Calculated properties

At the transition-state theory on optB88-vdW//r2SCAN+rVV10 (no better than guessing on published processes) level, the initial uptake of (1-ethyl-1,4-cyclohexadiene)(ethylbenzene)ruthenium after the inhibitor trimethoxy(propyl)silane (100 Pa; a layer with a one-molecule gap in each cell wherever it stays) on bare TiN(100) versus amorphous SiO2 with 4.1 OH per nm² (precursor at 10 Pa) (remark: r2SCAN+rVV10 missed its lab check on sticking probabilities; first steps on ideal surfaces, not a film's selectivity; one patch of a glass that a learned potential made; the reference surface relaxed to a lower form; the slab has a lower form; this approach missed its lab check on selectivity; uptake on SiO2 is rough; uptake on TiN(100) may be too low) shows a log10 of the uptake rate on TiN(100) over that on SiO2 (150 °C) of -2.6.